Task: estimate the HSE06 result for Zr₂PdS₄ (I4₁/amd, no. 141).
Answer: calculated E_gap (HOMO-LUMO) 0.109 eV

Q: What does rSCAN give for a vanadium dopant on a Cr site in K₂Cr₂O₇ (C2/c, no. 15) (1 out of 8)?
A: The calculated E_gap (HOMO-LUMO) is 1.176 eV.

Task: estimate the r2SCAN result for a neutral S-on-Se antisite (site 2 of 5) in Mo4S2Se5Te (P3m1) (36-atom cell).
Answer: calculated E_gap (HOMO-LUMO) 0.121 eV

Q: What does PBEsol give for a Re dopant on a Si site (Re_{Si}) in orthorhombic Cu₂ZnSiS₄ (1 out of 4)?
A: The calculated E_gap (HOMO-LUMO) is 0.131 eV.

Task: estimate the PBEsol result for neutral Se on the S site (Se_{S}) (site 4 of 5) in Mg₂Pb₅S₅Se₂ (Cm, no. 8) (42 atoms/cell) (remark: doubtful: it relaxed to a cell whose proportions differ from the given one's by over 8%).
Answer: calculated E_gap (HOMO-LUMO) 0.039 eV

Q: What does PBEsol+D3 give for a Se dopant on a S site (Se_{S}) (next to 3 Hg and 1 Zn) in HgZn₃S₃Te (P3m1, no. 156) (1 out of 12)?
A: The calculated E_gap (HOMO-LUMO) is 0.000 eV.

Task: estimate the PBEsol result for a neutral P-site vacancy (V_{P}) (site 2 of 2) in In₇P₂Sb₅ (Cm, no. 8) (42 atoms/cell).
Answer: calculated E_gap (HOMO-LUMO) 0.000 eV

Q: What does CAM-B3LYP give for a Ru dopant on a Nb site (Ru_{Nb}) in fergusonite LaNbO₄ (1 out of 4)?
A: The calculated E_gap (HOMO-LUMO) is 5.195 eV, the total spin moment ms of the cell is 1 μB and the max. atomic spin moment ms is 0.563 μB.

Q: What does LDA give for Rh substituting for Mo in scheelite-type SrMoO4 (I41/a) (25% Rh)?
A: The calculated E_gap (HOMO-LUMO) is 0.023 eV.

Q: What does BEEF-vdW give for Ti substituting for Ta (site 2 of 2) in TaNbP2 (C2) (16.7% Ti)?
A: The calculated E_gap (HOMO-LUMO) is 0.000 eV.

Q: What does HSE06 give for β-PbO₂ (P4₂/mnm, no. 136)?
A: The calculated E_gap (HOMO-LUMO) is 0.000 eV.

Q: What does r2SCAN+D4 give for Bi substituting for Te in Mg2Cd2Se3Te (R3m) (1 in 4) (remark: doubtful: the moment doesn't fit the electron count, so bands are partly filled on this k-mesh)?
A: The calculated E_gap (HOMO-LUMO) is 0.000 eV.